Simulation summary

Within r²SCAN, TiW [No. 65] is found to have a binding energy per atom relative to free atoms (SOC included) of 6.10 eV/atom.

BaCaB2O5 [P21/c] was studied in r2SCAN + spin-orbit coupling, where its VB spin splitting equals 0.00 meV, its spin-splitting parameter α of the valence band equals 0.00 eV Å, its conduction-band spin splitting equals 0.00 meV and its spin-splitting coefficient α for conduction electrons equals 0.00 eV Å.

zinc-blende SnGe was studied in r²SCAN, where its average Bader volume per Sn atom equals 29.3 Å^3 and its average Bader volume per Ge atom equals 28.2 Å^3.

Within r²SCAN, Ni₄GaGe [No. 26] is found to have a Ni 3d contribution to N(E_F) in states per eV per Ni atom of 0.41, a Ga 4s contribution to N(E_F) in states per eV per Ga atom of 0.023, a Ga 4p contribution to N(E_F) in states per eV per Ga atom of 0.17, a Ge 4s contribution to N(E_F) in states per eV per Ge atom of 0.024 and a Ge 4p contribution to N(E_F) in states per eV per Ge atom of 0.21.

La2AuSi [Amm2] was studied in r²SCAN, where its nearest-neighbour Au–Si distance equals 2.81 Å, its nearest-neighbour La–Au distance equals 3.19 Å and its nearest-neighbour La–Si distance equals 3.19 Å.

Sn(IO3)4 [P-1] was studied in r2SCAN+rVV10, where its conduction-band effective mass at 13° from the normal to the (001) plane equals 0.65 m0, its effective mass of electrons at an angle of 18° to [110] equals 0.97 m0 and its effective mass of electrons at an angle of 4° to [1−10] equals 1.7 m0.

MnAl2O4 spinel [Fd-3m] was studied in r2SCAN+U, where its zz component of the Mn electric-field-gradient tensor in its principal axis system equals 0.00 ×10²¹ V/m², its zz component of the Al electric-field-gradient tensor in its principal axis system equals -1.19 ×10²¹ V/m², its electric field gradient asymmetry η at the aluminum nucleus equals 0.00, its Al quadrupolar coupling constant C_Q (absolute value) equals 4.23 MHz, its highest pure quadrupole resonance frequency of aluminum equals 1.27 MHz and its zz component of the O electric-field-gradient tensor in its principal axis system equals -1.12 ×10²¹ V/m².

Experimentally, TiSi (Pnma) has a formation enthalpy of -39.2 kcal/mol (298 K). Within r²SCAN, TiSi [No. 63] is found to have a formation energy per atom of -0.79 eV/atom.

YbPd2As2 [I4/mmm] was studied in r²SCAN, where its average Bader volume per Yb atom equals 16.7 Å^3, its average Bader volume per Pd atom equals 18.4 Å^3 and its average Bader volume per As atom equals 19.7 Å^3.

Within r2SCAN+rVV10, C₁₆H₁₆ClMnN₂O₃ [No. 4] is found to have a zz component of the Mn electric-field-gradient tensor in its principal axis system of 2.11 ×10²¹ V/m², an electric field gradient asymmetry η at the manganese nucleus of 0.63, a Mn quadrupolar coupling constant C_Q (absolute value) of 16.9 MHz, a highest pure quadrupole resonance frequency of manganese of 4.74 MHz, a zz component of the Cl electric-field-gradient tensor in its principal axis system of 5.97 ×10²¹ V/m² and an electric field gradient asymmetry η at the chlorine nucleus of 0.18.

Within r2SCAN+U, ZrVO₄ [No. 13] is found to have a CBM effective mass of 7.90 m0.

MgRu₂Sb₂ [No. 139] was studied in r²SCAN, where its real part of the relative permittivity at 633 nm equals 3.9 and its Im(ε) at 633 nm equals 20.